First-principles data

Within r2SCAN, an excess fluorine atom in a-Ir45Ta55 (single supercell, highest TS on the easiest percolation path, d(Ta) = 2.04, 2.09, 2.26 Å) (remark: a learned potential made the glass) is found to have a F Bader charge of -0.82 e, an estimated partial volume per F atom of 11.4 Å^3 and a displacement of the most displaced host atom (Ta) of 0.77 Å.

the entrance complex for the TiF3 + GeH3F abstraction channel of the gas-phase TiF4 + GeH3 reaction (2S+1 = 2) was studied in ωB97X-D3(BJ), where its molar entropy at 298 K and 1 bar referenced to the isolated reactants equals -117.4 J/(mol K), its r(Ti–Ge) for the extra bond linking the two reactants equals 3.16 Å, its Ti–Ge Mayer BO (additional inter-reactant bond) equals 0.25, its q_Hirshfeld (first reactant fragment) equals -0.14 e and its summed atomic spin populations Σρ_spin of the reactant 1 fragment equals 0.23.

Within binary-encounter-Bethe (BEB) theory on G0W0 levels//ωB97X-D3(BJ), gaseous SiH3(NEtMe) (name: (ethylmethylamino)silane) (remark: not checked against measurements) is found to have a total electron ionization cross section at 70 eV of 15.7 Å², a total electron ionization cross section at 100 eV of 15.1 Å², a total electron ionization cross section at 200 eV of 11.8 Å², a total electron ionization cross section at 500 eV of 6.79 Å² and a total electron ionization cross section at 1000 eV of 4.08 Å².

Within RPBE on r2SCAN+rVV10 geometries, a tetragonal P42/nmc ZrO2 (100) film sandwiched between Ru(0001) electrodes under short-circuit conditions (8 cation planes thick, clamped to the polar phase's lattice, pseudocubic indices, fourfold axis in the plane along the polar phase's long axis, hcp Ru strained to fit the film, abrupt single-domain model) (remark: the same calculation in HSE06 missed its lab check; the electrode is strained by up to 5.5%; the film's middle turned polar) is found to have an electron injection barrier (average of top and bottom contacts) of 1.32 eV and an E_F − E_VBM (mean of both interfaces) of 2.60 eV.

HO2⁻ oxidation of the Si-Si bond in Si(OH)3-Si(GeH3)3, a cluster model of SiGe, in water (with 3 extra water molecules treated explicitly, 1 mol L⁻¹ etchant, oxidation via a multistep mechanism) was studied in ωB97M-V/SMD//B3LYP-D4 (remark: this method missed its lab check; the change with temperature is unreliable), where its Gibbs energy of activation at 80 °C taken as the largest increase from the reactants or any preceding minimum equals 42.2 kJ/mol and its log10 of the pseudo-first-order Eyring rate constant per bond in s⁻¹ at 80 °C and 1 mol/L etchant equals 6.6.

An F atom (bonded to W, and to Al of the surface; one of 2 alike) of intact adsorbed WF6 on F-covered AlN(0001) (3 F per 4 topmost Al) (at a coverage of 1.00/nm²) was studied in r2SCAN ΔSCF on r2SCAN+rVV10 geometries (remark: not checked against measurements; the slab has an unscreened polarization field; a bond of the surface opens), where its F 1s binding energy minus that of F bonded to W in gaseous WF6 equals -0.04 eV, its initial-state contribution to the fluorine 1s chemical shift from fluorine bonded to tungsten in WF6 vapour equals 0.86 eV and its screening contribution to the F 1s binding energy shift with respect to F bound to W in gaseous WF6 equals -0.90 eV.

the bcc V(110)/bcc W(110) interface (bottom-to-top order, 9:8 surface-cell match, maximum strain 0.1%, 19° twist between close-packed rows of successive crystals) was studied in RPBE (remark: the same calculation in r2SCAN missed its lab check; an idealized interface; a lower electronic state may exist), where its work of adhesion between lower vanadium and upper tungsten equals 4.89 J m⁻².

Within RPBE//rev-vdW-DF2, Co/Si-terminated CoSi2(110) with adsorbed SiCl2CH3 (remark: the same calculation in rev-vdW-DF2 missed its lab check) is found to have a formation energy w.r.t. CH4(g) + SiH4(g) + HCl(g) + H2(g) of -1.33 eV.

The reaction W-O + HBr → W-Br + H-O of one molecule with one W-O bond in amorphous WO3 (at one 1.69 Å bond picked as typical, with the attacked W bonded to 5 O, and the leaving O to 1 W) was studied in PBE0-D3(BJ) on r2SCAN+rVV10 geometries (remark: not checked against measurements; a learned potential made the glass; its cells are open ones, with large voids; the search is unsure in glasses with a metal), where its energy of the pre-reaction complex relative to the gas-phase molecule and the bare glass equals -0.51 eV.

Within r2SCAN+rVV10, zb-ZnS:Cd with Cd on 50% of cation sites (no applied stress, one SQS realization with cell contents Zn24Cd24S48) is found to have a cell volume normalised by the number of cation sites of 44.01 Å^3.

Ga on Si's site next to interstitial Cr in diamond cubic Si (Fd-3m) (charge 0, spin 5/2, about C3v symmetry, nucleus: Si with 3 Si at 2.34 to 2.39 Å, 1 Ga at 2.47 Å and 1 Cr at 2.74 Å, 2.74 Å from the atom with the most spin, mean of 3 alike) was studied in r2SCAN on HSE06 geometries (remark: the isotropic part lacks core polarization), where its isotropic hyperfine constant a(²⁹Si) equals 1.23 MHz and its b(²⁹Si) (A∥ = a + 2b) equals -1.81 MHz.

The Sn-Si pair (Sn_Hf–Si_Hf) in m-hafnium oxide (ground-state configuration in each charge state) was studied in HSE06 (remark: not checked against measurements), where its lowest principal value of the force dipole tensor at defect charge q = 0 (positive when it dilates the crystal) equals -8.8 eV, its P_2 (q = 0), elastic dipole tensor eigenvalue with P_1 ≤ P_2 ≤ P_3 (positive for expansion) equals 0.3 eV and its largest eigenvalue of the defect force-dipole tensor at charge 0 (positive when the defect expands the lattice) equals 12.6 eV.

Within r2SCAN, a substitutional Mo impurity at the Ti site (Mo_Ti) in rutile titanium dioxide (total magnetic moment 2 μB for q = 0 and 3 μB for q = -1, metastable configuration at q = 0) (remark: the carrier changes its orbital on the way; depends on the cell's size; the host also self-traps holes; from an extrapolated curve; such barriers missed their lab check, and real ones can be far lower) is found to have a classical barrier for hole capture at charge state -1 (configuration-coordinate diagram) of 1.05 eV.

Randomly placed Ti atoms on Ir sites in iridium (Fm-3m) (2.9 defects per 100 lattice sites) was studied in PBEsol, where its typical Ti–Ti nearest-neighbor distance equals 4.50 Å, its typical distance d(Ti–Ir) to the closest Ir atom equals 2.68 Å and its typical Ir–Ir nearest-neighbor distance equals 2.69 Å.

Within rev-vdW-DF2, TaBr5 adsorbed on Al-terminated Al3Ta(110) precovered with 17.9 Ta per nm² (1.4 nm² cell) (remark: this method missed its lab check on clean surfaces; an adsorbed state may be short-lived; it may split as it lands) is found to have a ΔE_ads (negative for stable adsorption) of -7.13 eV and a change in adsorption energy relative to the clean surface (positive = weaker binding) of -4.78 eV.

Within PBEsol ΔSCF on HSE06 geometries, a Ga atom (bonded to 2 N at 1.87 to 1.91 Å, 1 O at 1.93 Å and 1 F at 2.08 Å; bonded to the added F; 0.7 Å into the GaN from the interface at the Ga face (0001) of GaN) at an N vacancy with added F (charge +2; 1.4 Å into the GaN from the interface at the Ga face (0001) of GaN) in a stack of SiO2/GaN (polar faces) (remark: atoms' shifts narrowly missed their lab check; one small model of the interface; a final state kept from drawing electrons into an empty level) is found to have a Ga 2p core-level shift relative to the mean binding energy inside defect-free GaN of 2.01 eV, an initial-state contribution to the Ga 2p core-level shift relative to the mean line position inside defect-free GaN of 1.71 eV and a ΔE_B(Ga 2p), final-state component, referred to the average line inside the GaN in the defect-free structure of 0.30 eV.